clean TiN(100) surface, reaction WOCl4 → WOCl3* + Cl* at a full inhibitor layer of butanethiol (bound by BuSH → C4H9S* + ½ H2; 5.6 per nm²), less one molecule per cell,, lateral cell area: 1.78 nm² / r2SCAN+rVV10 (remark: not checked against measurements; other bonds change too; the adsorbed precursor is ionized, so this holds only at about one per cell; the inhibitors move aside, over an unknown barrier; the reference layer relaxed to a lower form; the top may be a constrained point on the way into the layer) / activation energy from the adsorbed state: 0.77 eV